With WC, we obtain for hexagonal intermetallic Y<sub>3</sub>Rh<sub>2</sub>AgIn<sub>3</sub> [#189] a density of states N(E) averaged over approximately E<sub>F</sub> ± 0.4 eV of 0.609 states/eV per atom.
Calculations on rhombohedral intermetallic Zr<sub>6</sub>Mn<sub>7</sub> [#166] with r2SCAN meta-GGA yield a lowest zone-center optical phonon frequency (negative if imaginary) of 69.08 cm-1.
With r2SCAN+D3(BJ), we obtain for an ultrathin sheet of monoclinic Zr<sub>2</sub>Sn<sub>3</sub>S<sub>3</sub>Se<sub>7</sub> [#8] (2 layers) (remark: doubtful) a conduction band minimum below the vacuum level of 6.01 eV.
Calculations on orthorhombic CoPd<sub>5</sub>HfGe<sub>4</sub> (cobalt palladium hafnium germanide) [#38] with HSE06 hybrid DFT yield a calculated bandgap of 0.00 eV.
With HSE03, we obtain for a neutral vacant Nb site (3-fold site) in rhombohedral Nb<sub>2</sub>VWC<sub>3</sub> (niobium vanadium tungsten carbide) [#160] (28-atom cell) a density of states N(E) averaged over approximately E<sub>F</sub> ± 0.4 eV of 0.406 states/eV per atom.
With SOGGA11, we obtain for a neutral H interstitial in Mg2FeGa3 [P63/mmc] (36-atom cell, from the pure elements) (remark: doubtful: it includes the strain energy of another functional's geometry) a formation energy E<sub>f</sub> of 0.19 eV.
With r2SCAN meta-GGA, we obtain for the (100) surface of PdAg2F5 [C2/c] (10.0 Å film) (remark: doubtful) a work function of 5.66 eV.
Calculations on P substituting for S (2-fold site) in a sheet of Sn<sub>2</sub>S<sub>3</sub> (tin sulfide) (1 in 18) with HSE06 hybrid DFT (remark: doubtful: it includes the strain energy of another functional's geometry) yield a substitutional energy of 2.00 eV.